Computed values

* HfPdSb in Pnma, bismuth replacing antimony, 1 in 8: PBEsol substitutional energy 1.03 eV
* Pd3InSn2 in C2/m, gallium replacing indium, 1 in 6: r2SCAN substitutional energy 0.08 eV
* HfGe3O8 in C2/m, silicon replacing germanium (site 2 of 2), 1 in 9: PBEsol substitutional energy -2.86 eV
* HfZrTi2Se8, bromine replacing selenium (next to 2 Ti and 1 Zr) in a sheet, 1 in 32: GAM (remark: doubtful: it includes the strain energy of another functional's geometry) substitutional energy -0.88 eV
* Ca8As5S in I-4, tin replacing arsenic (site 2 of 2), 1 in 10: PBEsol substitutional energy 1.45 eV
* GaAl3As3Sb in Amm2, beryllium replacing aluminum (next to 2 As and 2 Sb), 1 in 12: PBEsol substitutional energy 0.68 eV
* Ga5Al3N6As2 in P3m1, Ge substituting for As (next to 4 Ga), 1 in 6: r2SCAN+SOC (remark: doubtful) substitutional energy 0.34 eV
* Mg2RhGa in P6_3/mmc, silicon replacing gallium, 1 in 8: PBEsol substitutional energy -0.42 eV
* Hf2ZrSnSe8 in P3m1, sulfur replacing selenium (site 2 of 8), 1 in 24: vdW-DF2 substitutional energy -0.58 eV
* Pt2PdGe in Fmmm, tin replacing germanium, 1 in 8: HSE06 substitutional energy -0.10 eV
* LaY2Ni4Zn2 in C2/m, Ti substituting for Y, 1 in 8: HSE06 substitutional energy 1.16 eV
* Au9CuIn2 in P4/mmm, cobalt replacing gold (site 4 of 4), 1 in 18: MACE-MPA-0 (machine-learned potential) substitutional energy 0.84 eV
* MoPt2-type WPt2, bismuth replacing tungsten, 1 in 9: LDA (remark: doubtful: it includes the strain energy of another functional's geometry) substitutional energy 2.54 eV
* NbRh in P4/mmm, tantalum replacing rhodium, 1 in 16: MACE-MPA-0 (machine-learned potential) substitutional energy 1.50 eV
* SrAg2Al2 in Cmme, germanium replacing aluminum (4-fold site), 1 in 12: PET-MAD-S 1.6 (machine-learned potential) substitutional energy 0.05 eV
* TaSn2 in P3212, Pb substituting for Sn, 1 in 18: PBEsol substitutional energy 0.88 eV
* ScZr5Ru4 in P4/mmm, hafnium replacing zirconium (site 3 of 3), 1 in 20: PBEsol substitutional energy -0.22 eV
* chalcopyrite zinc tin phosphide, rhenium replacing zinc, 1 in 8: PET-OMat-S (machine-learned potential) substitutional energy 2.14 eV
* BaHf2O5 in C2/m, S substituting for O (site 5 of 8), 1 in 30: r2SCAN+D3(BJ)-ATM (remark: doubtful: it includes the strain energy of another functional's geometry) substitutional energy 3.02 eV
* cubic magnesium peroxide, selenium replacing oxygen, 1 in 32: rSCAN (remark: doubtful: it includes the strain energy of another functional's geometry) substitutional energy 3.52 eV
* MgPt8 in I4/mmm, Ag substituting for Pt (next to 1 Mg and 11 Pt), 1 in 24: SOGGA (remark: doubtful: it includes the strain energy of another functional's geometry) substitutional energy 0.51 eV
* Fe3Pt2Ni3 in P4mm, ruthenium replacing iron (next to 6 Fe, 2 Ni and 4 Pt), 1 in 12: r2SCAN substitutional energy 0.67 eV
* Ta15W in Pm-3m, Zr substituting for Ta (site 1 of 4), 1 in 30: r2SCAN+SOC substitutional energy 0.48 eV
* TaWSe2Te2 in P3m1, chlorine replacing selenium (site 2 of 4), 1 in 12: MACE-MPA-0 (machine-learned potential) (remark: doubtful: it includes the strain energy of another functional's geometry) substitutional energy -0.54 eV
* A15 V3Pd, ruthenium replacing palladium, 1 in 8: PBEsol substitutional energy -0.63 eV
* ScHfPd6 in P6_3/mmc, lanthanum replacing scandium, 1 in 4: PET-OMat-S (machine-learned potential) substitutional energy 0.66 eV
* germanium disulfide in I-42d, silicon replacing sulfur, 1 in 20: PET-OMat-S (machine-learned potential) substitutional energy 2.29 eV
* Y2MnIr4Si3 in P-4m2, lanthanum replacing yttrium, 1 in 8: PET-OMat-S (machine-learned potential) (remark: not the ground state) substitutional energy 0.32 eV
* AgInSeTe in R3m, bromine replacing tellurium, 1 in 7: PBEsol substitutional energy -0.59 eV
* chromium antimony triselenide in Pnma, nickel replacing chromium, 1 in 8: MACE-MPA-0 (machine-learned potential) substitutional energy 1.00 eV
* NaLaOsH6 in F-43m, magnesium replacing sodium, 1 in 8: MACE-MPA-0 (machine-learned potential) substitutional energy 0.38 eV
* Cd5Zn3S8 in P3m1, silver replacing cadmium (site 2 of 5), 1 in 15: MS-PBEl (remark: doubtful: it includes the strain energy of another functional's geometry) substitutional energy 1.99 eV